Task: estimate the effective-mass theory with HSE06 parameters and dopant level result for nitrogen-doped SiC with a dopant concentration of 3×10¹³ cm⁻³ under an applied strain of +0.15% (remark: the next with an even envelope).
Answer: level spacing ΔE (ground to next level) 23.1 meV

Q: What does VASP (r2SCAN) give for InP with 1×10¹⁶ cm⁻³ Be at −0.4% strain (remark: the next with an even envelope)?
A: The level spacing ΔE (ground to next level) is 13.7 meV.

Q: What does VASP (PBEsol) give for strained Si (ε = +0.4%) with Ga concentration 8×10¹⁵ cm⁻³ (remark: the next with an even envelope)?
A: The level spacing ΔE (ground to next level) is 27.0 meV.

Q: What does effective-mass theory with HSE06 parameters and dopant level give for beryllium-doped GaP with a dopant concentration of 1×10¹³ cm⁻³ under an applied strain of +0.6% (remark: the next with an even envelope)?
A: The level spacing ΔE (ground to next level) is 33.5 meV.

Q: What does VASP (PBEsol) give for magnesium-doped GaP with a dopant concentration of 1×10¹³ cm⁻³ under an applied strain of +0.5% (remark: the next with an even envelope)?
A: The level spacing ΔE (ground to next level) is 26.2 meV.

Q: What does VASP (r2SCAN) give for cadmium-doped InP with a dopant concentration of 4×10¹³ cm⁻³ under an applied strain of +0.6% (remark: the next with an even envelope)?
A: The level spacing ΔE (ground to next level) is 28.2 meV.

Q: What does VASP (PBEsol) give for Si:Al ([Al] = 2×10¹³ cm⁻³, strain ε = +0.315%) (remark: the next with an even envelope)?
A: The level spacing ΔE (ground to next level) is 21.1 meV.

Q: What does VASP (PBEsol) give for Zn-doped InP (2×10¹⁶ cm⁻³) under +0.2% strain (remark: the next with an even envelope)?
A: The level spacing ΔE (ground to next level) is 7.79 meV.